Calculated properties

r2SCAN+rVV10 gives an M-phase (P21/c) Hf<sub>0.5</sub>Zr<sub>0.5</sub>O<sub>2</sub> (-101) film with 8 layers of metal ions and vacuum on both sides (ordered in alternate Hf and Zr planes, 2×1 simulation cell, zero adsorbate coverage) (remark: the same calculation in HSE06 missed its lab check; the k-mesh can miss a band edge) an ionisation energy I from bulk E<sub>v</sub> (mean of top and bottom faces) of 6.70 eV.
one-shot HSE06 on r2SCAN+rVV10 orbitals and geometries predicts that a free-standing HfO<sub>2</sub> slab (parent phase: antipolar orthorhombic Pbca, orientation: (100), cation layers: 6) (orientation given for a 10.0 × 5.2 × 5.0 Å bulk cell, each surface carrying 3 adsorbed H<sub>2</sub>O per 26 Å²) (remark: not checked against measurements; some molecules are loosely bound and turn easily; sensitive to the arrangement of H; the k-mesh can miss a band edge) has a mean IE of the two faces of 8.70 eV, an electron affinity χ (two-surface average) of 2.35 eV and a computed E<sub>g</sub> (counting any surface states) of 6.3 eV.